r²SCAN predicts that a pair made of Zr replacing Al and Ga replacing Al in α-aluminum(III) oxide (charge state +1) (remark: such values missed their lab check, which had only other elements) has an initial-state Al 2p binding-energy shift from the perfect crystal (mean over 3 atoms 2.9 Å from the defect's centre) of 0.36 eV and an initial-state Al 2p binding-energy shift from the perfect crystal (mean over 2 atoms 3.0 Å from the defect's centre) of 0.47 eV.